With r²SCAN, we obtain for an O atom (neighbours In at 2.13 Å (which has 5 O), In at 2.16 Å (5 O), In at 2.18 Å (6 O), In at 2.28 Å (5 O); 2.53 Å from the defect) at an O vacancy holding one H (charge +1; as H on metal; the missing O was bonded to 4 In; nearest metals In at 2.0 Å, In at 2.1 Å, In at 2.2 Å, In at 2.9 Å and In at 3.5 Å) in amorphous In2O3 (remark: not checked against measurements; a learned potential made the glass; without the cell's charged background, about 0.2 eV higher per unit of positive charge; with the core hole its sign may differ) a ΔE_B(O 1s, initial state) with respect to the pristine-film O average of 0.37 eV and an initial-state oxygen 1s core-electron binding energy minus that of the same atom without the defect of 0.33 eV.
Calculations on an O atom (bonded to 1 In, 1 Ga and 1 Zn; 3.37 Å from the defect) at an O vacancy (charge 0; the missing O was bonded to 1 Ga and 3 Zn; nearest metals Ga at 1.4 Å, Zn at 1.7 Å, Zn at 1.8 Å, Zn at 2.5 Å and Zn at 3.5 Å) in amorphous oxide with a metal composition of In:Ga:Zn = 1:3:6 with r²SCAN (remark: not checked against measurements; a learned potential made the glass; with the core hole its sign may differ) yield a ΔE_B(O 1s, initial state) with respect to the pristine-film O average of -0.16 eV and an initial-state oxygen 1s core-electron binding energy minus that of the same atom without the defect of -0.11 eV.
With r²SCAN, we obtain for an O atom (bonded to 1 In and 2 Ga; 3.60 Å from the defect) at interstitial H (charge +1; as a hydroxyl; nearest metals Zn at 2.4 Å, Ga at 2.6 Å, In at 2.7 Å, Ga at 2.9 Å and Ga at 3.3 Å) in amorphous oxide with a metal composition of In:Ga:Zn = 1:4:1 (remark: not checked against measurements; a learned potential made the glass; without the cell's charged background, about 0.2 eV higher per unit of positive charge; with the core hole its sign may differ) a ΔE_B(O 1s, initial state) with respect to the pristine-film O average of -0.27 eV and an initial-state oxygen 1s core-electron binding energy minus that of the same atom without the defect of 0.09 eV.
With r²SCAN, we obtain for an O atom (bonded to 2 Ga and 1 Zn; 3.69 Å from the defect) at interstitial H (charge -1; as a hydroxyl; nearest metals Ga at 2.4 Å, Zn at 2.4 Å, In at 2.7 Å, Ga at 3.0 Å and Ga at 3.0 Å) in amorphous oxide with a metal composition of In:Ga:Zn = 1:3:2 (remark: not checked against measurements; a learned potential made the glass; metals trap two of the electrons, and in HSE06 such forms are almost never as stable as charge +1; without the cell's charged background, about 0.2 eV higher per unit of positive charge; with the core hole its sign may differ) a ΔE_B(O 1s, initial state) with respect to the pristine-film O average of -1.18 eV and an initial-state oxygen 1s core-electron binding energy minus that of the same atom without the defect of -0.10 eV.